Calculated properties

crystal  space group  case  theory  result  measured
NiMgSi  P4/nmm  (0 0 1) facet, slab: large  RPBE  H adsorption energy (RPBE) -0.24 eV; *CO adsorption energy ΔE from RPBE -0.59 eV; E_ads(H) − E_ads(CO) (RPBE) 0.35 eV  -
1T-tin diselenide  P-3m1  -  r2SCAN+rVV10  mass per unit volume 5.80 g/cm^3; formation energy ΔE_cp relative to the most competing phases -64 meV per atom; cohesive energy E_c 3.37 eV/atom  density 6.01 g/cm³ (trigonal), cohesive energy 3.03 eV per atom (heats of formation)
W2Si  I4/mcm  -  r²SCAN  bulk modulus 299 GPa  -
Pd12RuFe3  P4/mmm  -  r²SCAN  average volume per atom 15 Å3/atom  -
Gd5Sm2CaN8  I4/mmm  -  r²SCAN  mass per unit volume 8.28 g/cm^3; formation energy ΔE_cp relative to the most competing phases 27 meV per atom; DOS at the Fermi level 0.26 per eV per atom  -
Bi4Ti3O12  Pc  -  HSE06  calculated band gap E_g 3.8 eV  Bi4Ti3O12 (phase not stated): band gap 2.9 eV (photocatalyst sample)
W3Al2N6  P63/mcm  -  r²SCAN  mass per unit volume 10.71 g/cm^3; formation energy ΔE_cp relative to the most competing phases -36 meV per atom; cohesive energy E_c 6.41 eV/atom  -
Mg7Ag2GeTe10  P2  -  r2SCAN+rVV10  mass per unit volume 4.40 g/cm^3; cohesive energy E_c 3.09 eV/atom  -
BaSb2Te4  C2/m  (10-2) surface  r2SCAN+rVV10  surface formation energy 0.3 J/m2  -
Se33S4  C2  -  r2SCAN+rVV10  mass per unit volume 4.50 g/cm^3; formation energy ΔE_cp relative to the most competing phases 14 meV per atom; cohesive energy E_c 2.73 eV/atom  -
In2BeMg3Li2Te8  P1  -  the study of doping limits (r2SCAN+rVV10, against HSE06's band edges)  n-type doping limit below the CBM 0.94 eV; p-type Fermi level limit above E_v 0.86 eV; minimum of the electron and hole doping limits 0.86 eV  -
InCuSrS3  Cmcm  (0 2 3) facet  r2SCAN+rVV10  surface formation energy 0.7 J/m2  -
HfCo2B2  I4/mmm  compare: mixture  LDA  DFT-LDA atomic volume 9.65 Å3/atom; LDA-calculated formation enthalpy ΔH_f at 0 K -0.785 eV/atom  -
Hf3NiS6  Pnma  -  HSE06  calculated minimum direct band gap 1.35 eV; calculated SOC-corrected band gap 1.28 eV  -
Cd8Sb2Te5  C2/c  -  r2SCAN+rVV10  bulk modulus 42 GPa  -
PbIr2O6  P-31m  -  r²SCAN  magnetization M 0.2 Bohr magnetons per atom  -
TcMg16As7N24  Pm  -  r2SCANh  ΔE_f -0.7 eV/atom  -
Lu4Sr3O9  R3  -  r²SCAN  ΔE_f -3.5 eV/atom  -
SbSiTe3  R-3  -  r2SCAN+rVV10  average volume per atom 32 Å3/atom  -
Zr4ScGe3  I4/mcm  -  r²SCAN  average vacancy-set energy 2.26 eV  -
Eu2Hf7N11  C2/m  neutral N vacancy, N-rich  r²SCAN  energy of formation 2.3 eV  -
Ni2InSb  Pmma  -  r2SCAN+rVV10  average volume per atom 17 Å3/atom  -
half-Heusler SnPdHf  F-43m  -  r²SCAN  mass per unit volume 10.60 g/cm^3; formation energy ΔE_cp relative to the most competing phases -172 meV per atom; cohesive energy E_c 5.35 eV/atom  -
YRu2P2  I4/mmm  -  r²SCAN  magnetization M 0.0 Bohr magnetons per atom  -
Ir2CsB2  I4/mmm  (0 0 1) facet  r²SCAN  surface formation energy 0.3 J/m2  -
MgSi4C4O  P3m1  -  r2SCAN+rVV10  ΔE_f -0.8 eV/atom  -
NbLiSeS  P63mc  (10-10) facet  r2SCAN+rVV10  surface formation energy 1.3 J/m2  -
RhNi15Mg8O24  Cm  -  r2SCAN+U  magnetization M 0.6 Bohr magnetons per atom  -
Os3WY2Si4  C222  -  r²SCAN  ΔE_f -0.6 eV/atom  -
Hf11N12  R-3m  -  r²SCAN  magnetization M 0.0 Bohr magnetons per atom  -
La2BC  C2/m  (4 0 -1) facet  r²SCAN  surface formation energy 0.8 J/m2  -
Cu16B15AsSe16S16  P1  -  r2SCANh  ΔE_f -0.3 eV/atom  -